With the study of a defect (r²SCAN+rVV10, against HSE06's band edges), we obtain for the point defect H_i in ordered Sb2Se2.25S0.75 (space group P-1, no. 2) a defect formation energy E_f (E_F at midgap, most favorable chemical potentials) of 0.85 eV.